Simulation summary

Cl₆CsHgTl (space group P312)
functional: N12-SX
calculated band-gap energy: 3.22 eV